PBEsol predicts that Mg2CaSb2 in P-3m1 (under 3 GPa) has an electron effective mass of 0.29 electron masses.
AM05 predicts that half-Heusler PtHfGe in F-43m (+2.4% uniaxial deformation along [001], cell otherwise fixed) (remark: doubtful) has an electron effective mass of 0.28 electron masses.
GLLB-SC gives zincblende ZnS (under 3 GPa) an electron effective mass of 0.21 electron masses. In the lab, ZnS (zincblende, F-43m) at ambient pressure shows an electron mass of 0.34 m_e (average mass at zone centre).
optB86b-vdW predicts that Al2BP3 in I-4m2 has an electron effective mass of 0.34 electron masses.
PBEsol gives AlB2N2P in I-4m2 an electron effective mass of 0.33 electron masses.
PBEsol gives rocksalt SrS (-0.75% equibiaxial strain in (001)) (remark: doubtful) an electron effective mass of 0.40 electron masses.
LDA predicts that B2PSb in P-4m2 has an electron effective mass of 0.31 electron masses.
RPBE gives ZnO in F-43m (under 10 GPa) an electron effective mass of 0.14 electron masses. As measured, ZnO (wurtzite, P63mc) at ambient pressure has an electron mass of 0.27 m_e.
PBEsol gives Al2AsSb in P-4m2 an electron effective mass of 0.13 electron masses.
PBEsol predicts that Al3InP4 in I-42m (remark: doubtful) has an electron effective mass of 0.36 electron masses.
PBE gives zinc-blende BP in F-43m an electron effective mass of 0.31 electron masses. As measured, it has an electron mass of 0.67 m_e (zincblende, 300 K).
GLLB-SC gives Al2GaSb3 in I-4m2 an electron effective mass of 0.11 electron masses.
GLLB-SC predicts that c-BN has an electron effective mass of 0.39 electron masses.
PBE gives rutile GeO2 in P42/mnm (under 1.5 GPa) an electron effective mass of 0.21 electron masses.
PBEsol predicts that zinc-blende InP in F-43m (at 2 GPa) has an electron effective mass of 0.06 electron masses. Measurements on InP (F-43m) at ambient pressure find an electron mass of 0.077 m_e (conductivity).
PBE+D4 predicts that C in Fd-3m (-0.8% uniaxial strain along [001]) has an electron effective mass of 0.40 electron masses. Measurements on unstrained C (diamond, Fd-3m) find an electron mass of 0.386 m_e (single crystal, conductivity, time-resolved cyclotron resonance).